DFT results

Within SevenNet-0 (machine-learned potential), monoclinic Ba₅SrS₄O₂ in C2/m is found to have a B_0 of 49 GPa.

orthorhombic B₂NP in Pmn2₁ was studied in PBEsol, where its B_0 equals 228 GPa.

Within MACE-MPA-0 (machine-learned potential), monoclinic Ag₃Cd₂BiO₆ in C2/m is found to have a B_0 of 83 GPa.

Within PET-MAD-S 1.6 (machine-learned potential), tetragonal HfTa₂Si₂ in P4/mbm is found to have a B_0 of 165 GPa.

Within r²SCAN, rhombohedral ordered ZrSe₁.₇₅S₀.₂₅ in R3m is found to have a B_0 of 40 GPa.

Within PBEsol, rhombohedral KCrSeTe in R3m is found to have a B_0 of 42 GPa.

VMo in Pmmn was studied in PBEsol, where its B_0 equals 240 GPa.

Within BEEF-vdW, SrTeO4 in P2/c is found to have a B_0 of 79 GPa.

cubic YScIr₆B in F4̄3m was studied in PBEsol, where its B_0 equals 259 GPa.

Within Stillinger-Weber (force field), Hg4Se3S in Cm is found to have a B_0 of 55 GPa.

Within PBEsol, tetragonal Y₂NiN₂ in I4/mmm is found to have a B_0 of 155 GPa.

Within PBEsol, cubic Ti₄Ni₃Ag₅Al₄ in P4̄3m is found to have a B_0 of 147 GPa.